Computed values

Si(100)-(2×1), with one OH and one H on each dimer, and every OH on the same side of the row, band of the antisymmetric C-H stretch of CH3 bonded to N (the higher in wavenumber of 2 such; 2 modes per cell) at the reacting site after the step O-H* + Hf(NEtMe)4 → O-Hf(NEtMe)3* + HNEtMe, 1.2 nm² cell by r²SCAN+rVV10 (remark: the product may have lower forms) → ν̃_harm of the band's lowest-wavenumber component 3040 cm-1, ω_harm (highest mode of the band) 3072 cm-1, vibrational wavenumber (harmonic, probing field normal to the surface) 3066 cm-1, IR frequency in the harmonic approximation, with the E-field along the surface 3051 cm-1
InGaZnO₄ in a low-density amorphous state at 5.53 g/cm³, In atom (bonded to 6 O; 2.69 Å from the defect) at interstitial H (charge -1; as a hydroxyl; nearest metals In at 2.5 Å, In at 2.7 Å, Zn at 2.7 Å, In at 2.7 Å and In at 2.9 Å) by HSE06 on r²SCAN geometries (remark: such values missed their lab check, which had only other elements; a learned potential made the glass; metals trap two of the electrons, and in HSE06 such forms are almost never as stable as charge +1; includes a lasting rearrangement of the glass) → QCC C_Q for In-115 157 MHz
Cu₂O(100) with 5.6 bridging OH/nm² (model of native copper oxide), reaction HfCp(NMe2)3 → Hf(C5H5)(NMe2)2* + NMe2* (with further changes of bonds; HfCp(NMe2)3 = (cyclopentadienyl)tris(dimethylamido)hafnium), 1.43 nm² cell by optB88-vdW//r²SCAN+rVV10 (remark: r2SCAN+rVV10 missed its lab check on barriers; a lower path may exist) → activation barrier from the adsorbed state 0.73 eV, apparent barrier (transition state vs. separated reactants) -0.53 eV
gaseous Hf(NMe2)(OH)2, name: (dimethylamido)dihydroxohafnium by ωB97M-V//ωB97X-D3(BJ) → Hf 6s character of the excess-electron orbital in the relaxed anion 44 %, Hf 5d character of the excess-electron orbital in the relaxed anion 37 %, H 1s character of the excess-electron orbital in the relaxed anion 5 %, fraction of the relaxed anion's excess-electron orbital outside the occupied free-atom shells 11 %, root-mean-square (RMS) radius of the orbital occupied by the extra electron in the geometry-optimized anion 2.4 angstrom